Calculated properties

Calculations on Hf2TiSe3Te3 (P3m1) (+1.5% uniaxial strain along [11-20]) with r2SCAN+D3(BJ) yield a lowest optical phonon frequency at Γ (imaginary shown as negative) of 17.46 cm-1. Calculations on antiperovskite Sr3SnO (Pm-3m, no. 221) with DFT (PBEsol) (remark: without LO-TO splitting) yield a top zone-centre optical mode of 247 cm-1. Calculations on zinc-blende InSb (F-43m) with vdW-DF3-opt1 yield a theoretical VBM–CBM gap of 0.0 eV. Measurements on InSb (F-43m) find a band gap of 0.17 eV (zincblende, 300 K). Calculations on ordered Ba0.8Sr0.2O (I4/m, no. 87) with rigid-ion Morse (force field) yield a G_VRH of 30.96 GPa, a Young's modulus (Voigt–Reuss–Hill average) of 79.24 GPa, an elastic stiffness constant C11 of 126.7 GPa, an elastic stiffness constant C12 of 34.82 GPa, an elastic stiffness constant C13 of 18.83 GPa and an elastic stiffness constant C33 of 140.8 GPa. With DFT (PBEsol), we obtain for VNbCN (R-3m, no. 166) a volumetric mass density of 7.229 g cm⁻³, a ⟨dNN⟩ of 2.100 Å, a length of lattice vector a of 3.022 Å, a unit-cell parameter c of 29.60 Å and a mean Nb-site bond distance (CN = 6) of 2.193 Å. With DFT-LDA, we obtain for SrAg2P4 (I4/mmm, no. 139) (fixed SrPd2P4 cell) a DOS within ~0.2 eV of EF of 0.375 states/eV per atom. With DFT (PBEsol), we obtain for dimagnesium silicate (Mg2SiO4) (I-42d, no. 122) an E_form of -2.9 eV atom⁻¹. In experiments on Mg2SiO4 (Pnma), the formation enthalpy is -2174 kJ/mol (298 K). Calculations on Na3MnH6 (R-3, no. 148) ((11-20) plane strained biaxially by -2.4%) with AM05 yield a maximum site-projected spin moment of 2.116 Bohr magnetons. Calculations on ordered AlP0.5As0.5 (P3m1, no. 156) (fixed Ga2PAs cell) with DFT (PBEsol) (remark: without LO-TO splitting) yield a top zone-centre optical mode of 461 cm-1. Calculations on Ag2ZnSiS2Se2 (Fmm2, no. 42) with DFT (PBEsol) yield a vt (polycrystal) of 1.996 km/s and an elastic-constant Debye temperature TD of 239.7 K. With HSE06 hybrid DFT, we obtain for ordered ZnS0.125Se0.875 (P3m1, no. 156) a theoretical VBM–CBM gap of 2.5 eV. Calculations on Mn2Al (Fmmm, no. 69) with r2SCAN meta-GGA (remark: doubtful: a missing or small moment may come from starting with too little spin, or none) yield a mean atomic volume of 11 Å³ per atom. With HSE12s, we obtain for Al4PAs2Sb (R3m, no. 160) a theoretical VBM–CBM gap of 1.0 eV. Calculations on ordered GaAs0.25Sb0.75 (Amm2, no. 38) with DFT (PBEsol) (remark: without LO-TO splitting) yield a top zone-centre optical mode of 231 cm-1. Calculations on Ba4N2BrI (R-3m, no. 166) with BEEF-vdW yield an E_form of -1.3 eV atom⁻¹. Calculations on Cs2PoBrCl5 (I4mm, no. 107) ((100) plane strained biaxially by +3%) with r2SCAN+D3(BJ)-ATM yield a static dielectric constant of 7.